Compound  Symmetry  System  Theory  Result
Pt4Cu3  R-3m  -  r2SCAN meta-GGA  computed band gap 0.0 eV
Sc2MgC  P3m1  -  DFT (PBEsol)  bulk modulus 63 GPa
BaSrOTe  P4/nmm  Na at the Sr position  the study of a defect (r2SCAN, against HSE06's band edges, with one trapped carrier's self-interaction removed)  defect's formation energy in mid-gap, under the growth that favours it 0.48 eV
Ti4Ru7As6  Im-3m  -  r2SCAN meta-GGA  formation energy -0.6 eV per atom